## CsNaS (P4/nmm)
vdW-DF3-opt2 results
theoretical smallest direct gap: 2.604 eV